Simulation summary

r2SCAN+D3(BJ)-ATM predicts that a neutral missing N atom (4-fold site) in Zr₅N₅O₂ [C2/m] (36-atom host supercell) has a mean density of states in a window of roughly ±0.4 eV centred on EF of 0.154 states/eV per atom.
DFT-HSE06 predicts that the (1 1 0) surface of LaMg₄Ba₃ [P4/mmm] (film thickness 5.9 Å) (remark: doubtful: it includes the strain energy of another functional's geometry) has a surface energy γ of 0.5 J/m2.
DFT (LDA) gives the (110) surface of cubic BAs [F-43m] (11.8 Å film) (remark: doubtful: it includes the strain energy of another functional's geometry) a surface energy γ of 1.8 J/m2.
MACE-MPA-0 (machine-learned potential) predicts that a Rh dopant on a Sc site in rock-salt scandium mononitride [Fm3̄m] (1 in every 27 substituted) has a ΔE_sub of 5.3 eV.
DFT-PBEsol gives HgCdAgBSe₄ [I4̄] a shear modulus (VRH average) of 19.32 GPa, a Young's modulus (Voigt–Reuss–Hill average) of 52.64 GPa, a single-crystal elastic constant C11 of 81.21 GPa, a single-crystal elastic constant C12 of 54.55 GPa, a single-crystal elastic constant C13 of 55.56 GPa and a single-crystal elastic constant C33 of 80.68 GPa.
DFT-HSE06 predicts that the (1 0 0) surface of Pt₄Rh₃Ru₂ [C2/m] (film thickness 5.5 Å) has a vacuum work function of 5.0 eV.
DFT-HSE06 predicts that Mn substituting for Pt in Y3Pt2AuZn3 [P31m] (1 in 6) has a mean density of states in a window of roughly ±0.4 eV centred on EF of 0.563 states/eV per atom, a spin polarization around the Fermi energy of -1.39 %, a net spin magnetization integrated over the cell of 3.59 μ_B and a highest spin magnetic moment among all atomic sites of 4.367 μ_B.
OFR2 gives GaZnTiHf [I4̄m2] a mean density of states in a window of roughly ±0.2 eV centred on EF of 0.776 states/eV per atom and a mean Fermi speed of 3.279 10⁵ m/s.
vdW-DF-C09 predicts that a neutral Sc vacancy in ScAl5N6 [P-4m2] (48-atom cell, from the pure elements) (remark: doubtful: it includes the strain energy of another functional's geometry) has a defect formation enthalpy ΔHf of 9.2 eV.
GW (G0W0@PBEsol) gives Cs3AuO [P63/mmc] a calculated electronic band gap of 2.3 eV.
DFT-HSE06 predicts that Ni₂Y₇TeSe [Imm2] has an atomic volume of 26 Å^3/atom.
DFT-HSE06 predicts that zinc(II) oxide [I4/m] has an a of 8.238 Å, a c of 3.371 Å, a ρ of 4.726 g cm⁻³, a ⟨dNN⟩ of 1.912 Å and a minimum nearest-neighbour distance of 1.912 Å. Experimentally, ZnO (zincite, P63mc) has a density of 5.675 g/cm³ (at STP).
DFT-PBEsol gives the (001) surface of SrPtIn [P213] (14.0 Å film) a calculated electronic band gap of 0.0 eV.
PBEsol+U predicts that the (0 0 1) surface of wolframite-type iron(III) vanadate (film thickness 7.1 Å) (remark: not the ground state) has a net magnetic moment μ of 0.8 μ_B/atom.
TASK gives ordered Cd₀.₅Hg₀.₅S [I4̄2d] a calculated minimum direct band gap of 1.381 eV.
DFT-PBEsol gives a (100) film of TiMo2Al2 (about 10 Å thick (on the ordered crystal's own axes), with Ge for the outermost Al) a calculated electronic band gap of 0.0 eV.
DFT-HSE06 predicts that a neutral missing Zr atom (6-fold site) in SnAlZr₁₀Sb₄ [C2] (32-atom supercell, referenced to the pure elements) (remark: doubtful: it includes the strain energy of another functional's geometry) has a defect formation enthalpy ΔHf of 1.8 eV.
DFT-r2SCAN predicts that a neutral missing Pt atom (site 3 of 3) in PdPt₅ [P4/mmm] (Pt-rich limit, 24-atom supercell) has a defect formation enthalpy ΔHf of 0.8 eV.
DFT-r2SCAN predicts that a Fe dopant on a Co site (site 1 of 2) in NiCo₄Sc₅ [P4/mmm] (1 in every 16 substituted) has a mean density of states in a window of roughly ±0.4 eV centred on EF of 0.499 states/eV per atom, a spin polarization around the Fermi energy of -2.54 %, a net spin magnetization integrated over the cell of 6.036 μ_B and a highest spin magnetic moment among all atomic sites of 2.152 μ_B.
OFR2 gives the (1 0 0) surface of In₅Nb₂ [P4/mbm] (film thickness 10.0 Å) a vacuum work function of 4.1 eV.
DFT (LDA) predicts that the (100) surface of ZrCuSiP [P4/nmm] (7.1 Å film) has a mean density of states in a window of roughly ±0.2 eV centred on EF of 0.468 states/eV per atom.
BEEF-vdW gives Cd substituting for Pt (10-fold site) in Pt2Ge [P31m] (1 in 18) a ΔE_sub of 1.2 eV.
vdW-DF-C09 predicts that an In dopant on a Hg site (site 1 of 3) in Sn₂Hg₃Ag₄Se₉ [P1] (1 in every 6 substituted) (remark: doubtful: it includes the strain energy of another functional's geometry) has a ΔE_sub of -0.7 eV.
r2SCAN+D3(BJ) gives the (101̄0) surface of Zn₂MgO₃ [P3̄m1] (film thickness 10.4 Å) a surface energy γ of 3.0 J/m2.
DFT-r2SCAN predicts that Sr₄PSbICl [P2/m] has a bulk modulus K of 27 GPa.
DFT-HSE06 gives the (101̄1) surface of Sn₄AuCo₂ [R3̄m] (film thickness 10.7 Å) a calculated electronic band gap of 0.0 eV.
DFT-r2SCAN gives the (0 0 1) surface of Ta₂TiGe₆ [C222] (film thickness 6.7 Å) a mean density of states in a window of roughly ±0.2 eV centred on EF of 0.765 states/eV per atom.
DFT-PBEsol predicts that a neutral missing C atom in ZnFeY₂C [P4/mmm] (30-atom host supercell) (remark: doubtful) has a mean density of states in a window of roughly ±0.4 eV centred on EF of 0.587 states/eV per atom, a spin polarization around the Fermi energy of -11.30 %, a net spin magnetization integrated over the cell of 1.274 μ_B and a highest spin magnetic moment among all atomic sites of 1.154 μ_B.
DFT-r2SCAN gives a neutral missing P atom (site 2 of 3) in ordered GaP₀.₆₂₅Sb₀.₃₇₅ [R3] (32-atom host supercell) an average outward displacement of the defect's nearest neighbors of -0.254 Å and a maximum atomic displacement in the host lattice of 1.231 Å.
DFT-HSE06 gives Ca3InO [Pm-3m] a mean density of states in a window of roughly ±0.4 eV centred on EF of 0.379 states/eV per atom.
N12 predicts that Y substituting for La in LaRu2AlO6 [Pmn21] (1 in 4) (remark: doubtful: it includes the strain energy of another functional's geometry) has a ΔE_sub of -0.1 eV.
DSH predicts that a Ni dopant on a Ga site (site 1 of 2) in Ga₂Mg₃Si₃N₈ [P4̄] (1 in every 4 substituted) has a calculated widest band gap in the vicinity of the Fermi level of 4.212 eV, a calculated HOMO-LUMO gap of 4.212 eV, a net spin magnetization integrated over the cell of 3 μ_B and a highest spin magnetic moment among all atomic sites of 2.259 μ_B.